First-principles data

At the GFN1-xTB (tight binding) level, 2H-tungsten(IV) selenide (biaxially strained by +3% in the (0001) plane) shows a strain-induced change in total energy of 20.25 meV atom⁻¹ and an average in-plane stress (σxx + σyy)/2 (tensile > 0) of 5.458 GPa.
At the LDA level, L12 Mg3Sn shows a V/N of 21.4 A^3/atom.